Computed values

* orthorhombic Sc2ZrO5 (Cmc21, no. 36): hybrid DFT (HSE06) calculated band gap 6.18 eV
* AgAl3Sb2Te2 (P-4m2), (001) surface: DFT (r2SCAN) (remark: may be polar) surface energy σ 0.79 J/m²
* tetragonal Cd3BeTe4 (I-42m, no. 121): HSE06+D3 mean atomic volume 29.9 Å³/atom
* Hg15Cd16OsO16Se16 (P1): DFT (r2SCAN) heat of formation -0.60 eV/atom
* monoclinic Ba2ZnO3 (C2/c, no. 15): DFT (r2SCAN) static dielectric constant 18.7
* spinel zinc chromite: DFT (r2SCAN) net magnetization 0.00 μ_B/atom
* Cd(OH)F (Pmn21): HSE06+D3 net magnetization 0.00 μ_B/atom
* Mg2BiN (Cmcm), (010) surface: DFT (r2SCAN) surface energy σ 0.29 J/m²
* hexagonal Ni2Si (dinickel silicide) (P-62m, no. 189), (30-32) slab, non-spin-polarized: DFT (r2SCAN) surface energy σ 2.06 J/m²
* CaY5Ag6 (Cmmm): DFT (r2SCAN) net magnetization 0.00 μ_B/atom
* cobaltite (cobalt arsenic sulfide), (010) slab, non-spin-polarized: DFT (r2SCAN) surface energy σ 0.96 J/m²
* Ag2CdSiSe3S (Cm), Mg on Si's site: r2SCAN+rVV10, against HSE06's band edges acceptor level position above Ev 0.40 eV, ionisation energy of the defect's deepest level with respect to the closer band edge 0.40 eV, defect PL peak position 0.00 eV, defect capture barrier Eb (classical) 0.13 eV
* orthorhombic K2MnAs2 (Ibam, no. 72): DFT (r2SCAN) bulk modulus 22 GPa
* monoclinic CaAl2O4 (calcium monoaluminate) (P21/m, no. 11), ion: Cr3+, site: Al: NEVPT2 vertical excitation energy to the ⁴T2 state of Cr(III) 2.23 eV, energy of the ⁴T1(F) ligand-field band of trivalent chromium 3.29 eV
* rhombohedral La4Ti3O12 (R-3, no. 148): DD-r2SCANH with spin-orbit coupling DD-r²SCANH direct–fundamental gap difference Eg,dir − Eg 0.00 eV
* FeIn7V8O28 (P1): r2SCAN+U heat of formation -2.19 eV/atom
* monoclinic FeVTe2 (P21/c, no. 14): r2SCAN+rVV10 calculated lowest direct bandgap 0.06 eV
* monoclinic GeIrSe (P21, no. 4): r2SCAN+rVV10 modulus of rigidity 95 GPa, Young's modulus E 236 GPa
* rhombohedral Sr3LaNb3O12 (R3, no. 146): hybrid DFT (HSE06) calculated band gap 4.82 eV
* Cu2GaBSe4 (I-4): r2SCAN+rVV10 net magnetization 0.00 μ_B/atom
* monoclinic Te2O5 (tellurium pentoxide) (P21, no. 4): DFT (r2SCAN) modulus of rigidity 45 GPa, Young's modulus E 105 GPa
* rhombohedral Sb2TeI (R-3m, no. 166): r2SCAN+rVV10 bulk modulus 25 GPa
* trigonal HfTiInN(01-11) surface (P-3m1, no. 164): DFT (r2SCAN) surface energy σ 1.60 J/m²
* cubic PbY16Zn7S32(310) surface (P-43m, no. 215): DFT (r2SCAN) surface energy σ 0.68 J/m²